First-principles data

HSE06 ΔSCF on r²SCAN geometries predicts that an O atom (of a hydroxyl; neighbours In at 2.09 Å (which has 6 O), In at 2.15 Å (6 O); H at 1.002 Å; 1.0 Å from the defect) at interstitial H (charge +1; as a hydroxyl; nearest metals In at 2.5 Å, In at 2.5 Å, In at 3.0 Å, In at 3.0 Å and In at 3.0 Å) in amorphous mixed oxide of indium, gallium and zinc in the atomic proportions 5:1:3 (remark: a learned potential made the glass; without the cell's charged background, about 0.2 eV higher per unit of positive charge) has an O 1s XPS binding energy shift vs. the mean over O atoms in the defect-free film of 0.78 eV.